Within WC, body-centered cubic tantalum metal (remark: doubtful: it includes the strain energy of another functional's geometry) is found to have a relative energy vs. the Cccm polymorph of -109.4 meV/atom.